{"formula": "ordered Cd0.5Hg0.5Se", "sg": "Cm", "case": "(001) biaxial strain, ε = -1.5%", "xc": "PET-MAD-S 1.6+D3(BJ) (machine-learned potential)", "remark": "without LO-TO splitting", "top zone-centre optical mode [1/cm]": 190}
{"formula": "Mg2Si3", "sg": "Pnnm", "xc": "rMS-RPBEl", "cell volume per atom [A^3/atom]": 19.5}
{"formula": "Na2YBiTe4", "sg": "P2/m", "xc": "r2SCAN", "calculated minimum direct energy gap [eV]": 1.853}
{"formula": "Cr4Zn", "sg": "I4/m", "xc": "PBEsol", "lowest ω_opt(Γ) (< 0 if imaginary) [1/cm]": 200.7}
{"formula": "MgBeSbH", "sg": "P3m1", "xc": "MACE-MPA-0 (machine-learned potential)", "lowest ω_opt(Γ) (< 0 if imaginary) [1/cm]": 111.9}
{"formula": "Mg3GeN", "sg": "Pm-3m", "xc": "PET-MAD-S 1.6 (machine-learned potential)", "lowest ω_opt(Γ) (< 0 if imaginary) [1/cm]": 156.9}
{"formula": "Y6AlGaCN", "sg": "F-43m", "xc": "PBEsol", "density of electronic states g(E) within roughly 0.4 eV on either side of the Fermi level [states/eV per atom]": 0.315, "VRH shear modulus G [GPa]": 70.24, "isotropic Young's modulus in the Voigt–Reuss–Hill (VRH) scheme [GPa]": 167.4, "largest normal-mode wavenumber at the simulation cell's Brillouin-zone center [1/cm]": 489.9, "mixing enthalpy with respect to Fm-3m Y6AlGaN2 and Fm-3m Y6AlGaC2 [meV per atom]": -10.29, "isotropic Poisson ratio (VRH)": 0.192}
{"formula": "InSn", "sg": "Pm-3m", "xc": "HSE06", "cell volume per atom [A^3/atom]": 26.9}